First-principles data

orthorhombic NiVAs (Pnma, orthorhombic) | GGA-PBEsol | average volume per atom: 12.6 Å³ per atom
Mn3Al5 (I4/mmm) | PBEsol+DMFT at 600 K with a fixed double counting | magnetic-ion PDOS normalized to the total DOS at the poorer DMFT gap edge (0 when the gap is absent or determined by a wide band): 0.00 %
monoclinic MoLaO₄(11-1) surface (C2/c, monoclinic) | r²SCAN | surface energy σ: 0.86 J m⁻²
stannite SnCdCu₂S₄, temperature: 300, doping: 20 | r²SCAN | N_v*K* for electrons (n = 10²⁰ cm⁻³, T = 300 K): 0.5 | n-type PF_best/PF_worst at 300 K and the optimal doping for the best axis: 1.3 | complexity factor N_v*K* at a hole doping level of 10²⁰ cm⁻³ and T = 300 K: 3.2 | p-type power factor anisotropy at 300 K (best-axis peak over worst-axis value at the same doping): 1.2
cubic CoMn₇ (Im-3m, cubic) | r²SCAN | net magnetization: 0.71 Bohr magnetons per atom
MgVO3 (Pnma) | r2SCAN+U | ρ_calc: 4.30 g/cm³ | decomposition energy (negative if stable): 79 meV per atom
cubic Ni₁₂Fe₃Li (Im-3m, cubic) | r²SCAN | shear modulus G: 99 GPa | Young modulus: 254 GPa
orthorhombic CoTiSi (Pnma, orthorhombic), double counting: fixed, bands: pbesol, kelvin: 600 | PBEsol+DMFT at 600 K with a fixed double counting | magnetic-ion PDOS normalized to the total DOS at the poorer DMFT gap edge (0 when the gap is absent or determined by a wide band): 0.00 %